Computed values

Crystal  Space group  Case  Theory  Electronic DOS in a window of about ±0.4 eV centered on the Fermi energy [states/eV per atom]
Pt2Si  I4/mmm  -  optB88-vdW  0.284
V4Cr3Ir  P4/mmm, tetragonal  vanadium-site Zr, 1 in every 16 substituted  HSEsol  0.465